Simulation summary

With r2SCAN, we obtain for a Zn atom (bonded to 4 O at 1.95 to 1.99 Å) (the higher in coupling of 2 such) in amorphous In-Zn oxide (In:Zn = 1:2) (defect-free, quenched sample 7) (remark: such values missed their lab check; a learned potential made the glass) a quadrupole coupling C_Q of ⁶⁷Zn of 21.6 MHz and a field-gradient asymmetry η of 0.06.

Calculations on a Zn atom (neighbours O at 2.00 and 2.08 Å; H at 1.72 Å; nearest metal Zn at 2.65 Å; 1.62 Å from the defect) at an O vacancy holding one H (charge -1; as H on metal; the missing O was bonded to 4 Zn; nearest metals Zn at 1.6 Å, Zn at 1.8 Å, Zn at 1.8 Å, Zn at 2.5 Å and Zn at 3.4 Å) in amorphous gallium zinc oxide with an atomic Ga:Zn ratio of 1:5 with HSE06 on r2SCAN geometries (remark: such values missed their lab check; a learned potential made the glass; metals trap two of the electrons, and in HSE06 such forms are almost never as stable as charge +1) yield a quadrupole coupling C_Q of ⁶⁷Zn of -13.5 MHz and a field-gradient asymmetry η of 0.60.

Calculations on a Zn atom (bonded to 4 O; 3.86 Å from the defect) at an O vacancy (charge +2; the missing O was bonded to 2 In and 2 Zn; nearest metals Zn at 2.2 Å, In at 2.2 Å, Zn at 2.6 Å, In at 2.6 Å and Ga at 3.3 Å) in amorphous In-Ga-Zn oxide (In:Ga:Zn = 5:1:6) with LAK on r2SCAN geometries (remark: such values missed their lab check; a learned potential made the glass) yield a quadrupole coupling C_Q of ⁶⁷Zn of 15.7 MHz.

Calculations on a Zn atom (bonded to 3 O and 1 H; to 4 O without the defect; 1.92 Å from the defect) at an O vacancy holding two H (charge 0; as two H on metals; the missing O was bonded to 1 Ga and 3 Zn; nearest metals Zn at 2.0 Å, Ga at 2.2 Å, Zn at 2.3 Å, Zn at 2.3 Å and Ga at 3.3 Å) in amorphous gallium zinc oxide with an atomic Ga:Zn ratio of 1:2 with LAK on r2SCAN geometries (remark: such values missed their lab check; a learned potential made the glass) yield a quadrupole coupling C_Q of ⁶⁷Zn of 38.3 MHz.

Calculations on a Zn atom (bonded to 3 O and 1 H; to 4 O without the defect; 2.03 Å from the defect) at an O vacancy holding one H (charge +1; as H on metal; the missing O was bonded to 1 Ga and 3 Zn; nearest metals Ga at 1.8 Å, Zn at 2.0 Å, Zn at 2.3 Å, Zn at 2.8 Å and Ga at 3.4 Å) in amorphous oxide with a metal composition of In:Ga:Zn = 1:3:6 with HSE06 on r2SCAN geometries (remark: such values missed their lab check; a learned potential made the glass) yield a quadrupole coupling C_Q of ⁶⁷Zn of 37.8 MHz.

With HSE06 on r2SCAN geometries, we obtain for a Zn atom (bonded to 4 O at 1.90 to 2.07 Å) in amorphous indium zinc oxide with an atomic In:Zn ratio of 1:5 (pristine, quenched model 5) (remark: such values missed their lab check; a learned potential made the glass) a quadrupole coupling C_Q of ⁶⁷Zn of 25.2 MHz.

With HSE06 on r2SCAN geometries, we obtain for a Zn atom (bonded to 4 O; 2.78 Å from the defect) at interstitial H (charge -1; as H on metal; nearest metals Zn at 1.7 Å, Zn at 1.8 Å, Zn at 2.8 Å, Zn at 3.0 Å and In at 3.0 Å) in amorphous oxide with a metal composition of In:Ga:Zn = 1:1:2 (remark: such values missed their lab check; a learned potential made the glass; usually not the lowest form at this charge; the sign means little, as η is near 1) a quadrupole coupling C_Q of ⁶⁷Zn of -17.5 MHz.

With LAK on r2SCAN geometries, we obtain for a Zn atom (bonded to 4 O; to 5 O without the defect; 2.46 Å from the defect) at an O vacancy (charge +2; the missing O was bonded to 2 In and 2 Zn; nearest metals In at 2.2 Å, Zn at 2.3 Å, Zn at 2.5 Å, In at 2.7 Å and Zn at 2.9 Å) in amorphous indium zinc oxide with an atomic In:Zn ratio of 1:1 (remark: such values missed their lab check; a learned potential made the glass; includes a lasting rearrangement of the glass) a quadrupole coupling C_Q of ⁶⁷Zn of 41.6 MHz.

With HSE06 on r2SCAN geometries, we obtain for a Zn atom (bonded to 4 O at 1.92 to 2.18 Å) in amorphous oxide with a metal composition of In:Ga:Zn = 2:1:3 (pristine, quenched model 4) (remark: such values missed their lab check; a learned potential made the glass) a quadrupole coupling C_Q of ⁶⁷Zn of -31.2 MHz.

With HSE06 on r2SCAN geometries, we obtain for a Zn atom (bonded to 3 O at 1.85 to 1.91 Å) in amorphous indium zinc oxide with an atomic In:Zn ratio of 1:3 (pristine, quenched model 6) (remark: such values missed their lab check; a learned potential made the glass) a quadrupole coupling C_Q of ⁶⁷Zn of 55.5 MHz.

With r2SCAN, we obtain for a Zn atom (neighbours O at 1.92, 2.03 and 2.07 Å; H at 1.60 Å; nearest metal Zn at 2.56 Å; 1.6 Å from the defect) at interstitial H (charge -1; as H on metal; nearest metals Zn at 1.6 Å, Zn at 1.8 Å, Ga at 2.9 Å, Zn at 3.2 Å and Zn at 3.3 Å) in amorphous gallium zinc oxide with an atomic Ga:Zn ratio of 1:1 (remark: such values missed their lab check; a learned potential made the glass; usually not the lowest form at this charge) a quadrupole coupling C_Q of ⁶⁷Zn of -23.7 MHz and a field-gradient asymmetry η of 0.38.